Simulation summary

- tetragonal GdNbO₄(101), 14.2 Å film: PBEsol net magnetization 1.17 Bohr magnetons per atom